Simulation summary

A (11-20)-oriented surface of rhombohedral Al5 As1 N2 P2 (R3m) (7.1 Å thick film) was studied in DFT (PBEsol), where its mean distance to the closest neighbouring atom equals 2.101 Å, its z_max − z_min of the slab's atomic positions equals 6.836 Å and its shortest interatomic contact equals 1.811 Å.